| Formula | Space group | Case | Method | Result |
|---|---|---|---|---|
| SnPbZr2O6 | Pmm2, orthorhombic | +0.75% [010] uniaxial strain | PBE | orientationally averaged effective hole mass (harmonic average) 0.600 mₑ; strain-induced change in total energy 0.338 meV/atom; σ (uniaxial, tension positive) 1.043 GPa |
| Al2PAs | Pmm2 | - | HSE06@PBE | computed energy gap 2.06 eV |